formula & symmetry & case & functional & remark & result \\
\hline
wurtzite CdSe & P63mc, no. 186 & titanium incorporated on the cadmium sublattice (TiCd) & r2SCAN+rVV10 & - & Bader charge of the Ti atom (defect charge +2) 1.73 e; Bader charge of the Ti atom (defect charge +1) 1.61 e; Bader charge of the Ti atom (defect charge 0) 1.36 e \\
fluorinated anatase TiO2(101) at 10.3 F/nm² & - & top Ti atom (originally bonded to 4 O and 2 F) carrying 2 CH3 (the surface has 2 F fewer), surface area of 1.16 nm² per cell & r2SCAN+rVV10 & a state may be metastable & Bader charge of the Ti atom 2.21 e; total Bader charge of the ligands -0.78 e; outward displacement of the Ti atom -0.03 Å; length of the Ti atom's shortest bond to the surface 1.92 Å; number of the Ti atom's remaining bonds to the surface 4 \\